Computed values

amorphous InGaZnO4, O atom (bonded to 1 In, 1 Ga and 1 Zn; 2.89 Å from the defect) at interstitial H (charge -1; as H on metal; nearest metals Zn at 1.8 Å, In at 2.0 Å, Ga at 2.8 Å, Ga at 3.1 Å and In at 3.2 Å) by LAK on r²SCAN geometries (remark: such values missed their lab check; a learned potential made the glass; usually not the lowest form at this charge) => quadrupole coupling C_Q of ¹⁷O 3.96 MHz